DFT (PBEsol) predicts that tetragonal CoNiCu (I4mm) (under uniaxial strain of +1% in the [110] direction) has a density of states within about 0.2 eV of the Fermi level of 0.874 states/eV per atom, a mean Fermi velocity of 3.229 10⁵ m/s, a spin polarisation near the Fermi level of -63.92 %, a largest spin moment on one atom of 1.670 μB, an energy relative to the unstrained cell of 0.531 meV/atom and a uniaxial stress, positive in tension of 1.565 GPa.